[HSE06] ordered In₀.₅Al₀.₅P (space group P4₁2₁2): calculated least direct gap = 2.34 eV, calculated band gap with spin-orbit coupling = 2.33 eV [measured: In0.5Al0.5P (alloy, F-43m): smallest direct gap 2.61 eV (film, 6e+17 carriers per cm³, p-type cladding layer in laser structure, photoreflectance)]
[r2SCAN+rVV10] Cs₄AsO₃(0001) surface (space group R3̄m): surface energy = 0.1 J/m²
[r2SCAN+rVV10] Mo₂CdMgSr₂Ba₂O₁₂ (space group R3̄): energy of formation = -2.8 eV per atom
[r2SCAN+rVV10] Mg2HgCdSe4 (space group I-42m): net moment = 0.0 μB per atom
[r²SCAN] PbSb2O6-type CaSb2O6 (space group P-31m): calculated least direct gap = 4.01 eV
[HSE06] LiMn14S14I (space group I-4): volume = 23 Å³ per atom
[HSE06] Ba3NdInO6 (space group R-3c): volume = 18 Å³ per atom
[r²SCAN] Ag5Ga6O12 (space group P21/m): shear modulus = 41 GPa, Young's modulus = 112 GPa
[r2SCAN+U] ZrFeF₆ (space group Immm): density = 3.20 g/cm³, energy above competing phases = 22 meV/atom
[r²SCAN] MnThAsN (space group P4/nmm): energy of formation = -1.4 eV per atom
[r²SCAN] ReMoB₂(110) surface (space group I4₁md): work function = 4.9 eV
[r²SCAN] Al₂InP₃ (space group Cc): binding energy of a hydrogen-like donor = 49.6 meV, orbital radius of a hydrogen-like donor = 13.6 Å, static permittivity that screens a point charge = 10.5
[r²SCAN] Al4C2SeS (space group I-4): energy of formation = -0.6 eV per atom
[r²SCAN] iron monoboride(010) surface (space group Cmcm): adsorption energy of O by r2SCAN = -0.32 eV
[r²SCAN] Ti₂HfN₂ (space group Immm), neutral vacant nitrogen site: change of the net moment by a vacancy = 0.00 μB
[HSE06 with spin-orbit coupling where it matters, at 300 K] ordered In₀.₅Al₀.₅S (space group C2/c), carriers: holes: density-of-states mass of the holes in HSE06 = 1.76 mₑ
[band alignment in G0W0 (on r2SCAN's bands)] SrSi(BO3)2 (space group R-3), (10-14) surface: ionisation energy by G0W0 at the most stable face = 9.22 eV, electron affinity by G0W0 at the most stable face = 0.17 eV
[the study of a defect (r2SCAN, against HSE06's band edges)] ZnCu₂SiTe₄ (space group Pmn2₁), interstitial hydrogen: defect's formation energy in mid-gap, under the growth that favours it = 1.42 eV
[r²SCAN] Ag₈Pt₄₂Ni₂₁Mg (space group P3m1): density = 16.50 g/cm³, energy above competing phases = 18 meV/atom, cohesive energy = 5.15 eV/atom, states at Fermi level = 0.57 per eV per atom
[HSE06] Ti₈Mn₆NaO₂₄ (space group Pmmm) (remark: the magnetic order is undecided): largest atomic moment = 4.14 μB, magnetisation = 0.03 T, lead of parallel spins over the best other order = -18 meV per magnetic atom
[r2SCAN+U+rVV10] vanadium(IV) oxide sulfate (space group Cc) (remark: the magnetic order is undecided): net moment = 0.1 μB per atom
[r2SCAN+rVV10] SrCaSn2O6 (space group Pmc21): volume = 13 Å³ per atom
[r2SCAN+rVV10] ordered Hf₀.₅Zr₀.₅Se₂ (space group Pmc2₁): volume = 26 Å³ per atom
[GGA-PBEsol] TaTi₃YN₅ (space group Pmmn): shear modulus = 152 GPa, Young's modulus = 383 GPa